Task: estimate the r2SCAN+rVV10 on rescaled rev-vdW-DF2 geometries result for inward diffusion of Si at the Ir(111) surface (1.7 Si atoms/nm², from its most stable site on the surface to that 2.15 to 4.3 Å deep) (remark: not checked against measurements; the saddle leads to a state with a displaced host atom).
Answer: overall barrier (without zero-point energy) 4.89 eV

Q: What does RPBE//r2SCAN+rVV10 give for the etch step (*Ge)(*GeH)2Ge• + Cl2(g) → (*Ge)(*GeH)2GeCl + Cl(g) (the dangling bond taking Cl from Cl2) on Ge(110):H (1 H per top Ge) (A$_{cell}$ = 1.36 nm²) (remark: r2SCAN+rVV10 missed its lab check on barriers; no saddle was found; other bonds change too; semilocal DFT tends to lower or remove radicals' barriers; the barrier from the intact adsorbed state is unknown)?
A: The overall barrier (largest rise from any state to a later one, desorption included) is 1.39 eV.

Task: estimate the HSE06-D3(BJ)//r2SCAN+rVV10 with a ωB97M-V cluster correction result for the reaction O-AlEt2* + H2 → O-AlHEt* + C2H6 (co-reactant's ligand exchange; following O-H* + AlEt3 → O-AlEt2* + C2H6; the grafted Al is bonded to one O and one OH of the surface) on α-cristobalite SiO$_{2}$(101) with a single-silanol density of 4.9 nm⁻² (A$_{cell}$ = 1.63 nm²) (remark: r2SCAN+rVV10 missed its lab check on barriers; includes a rearrangement after desorption).
Answer: overall barrier (largest rise from any state to a later one, desorption included) 1.79 eV

Q: What does r2SCAN+rVV10 give for the ligand transfer F* + GaCl3 → Cl* + GaFCl2, which hands Cl to a top Al atom (originally bonded to 3 O and 3 F) on fluorine-passivated α-Al$_{2}$O$_{3}$(0001) with 15.3 fluorine atoms per nm² (1.37 nm² slab cell) (remark: this method missed its lab check on barriers; a surface atom is also pulled from its site; the product has a lower form)?
A: The overall barrier (largest rise from any state to a later one, desorption included) is 3.60 eV.